Ba2Sb (Pnma) | PBE | formation energy -0.81 eV/atom
Ga4N3Cl3, isolated sheet, -2% uniaxial strain along the shortest lattice vector | HSE06@PBE | calculated smallest direct gap 3.898 eV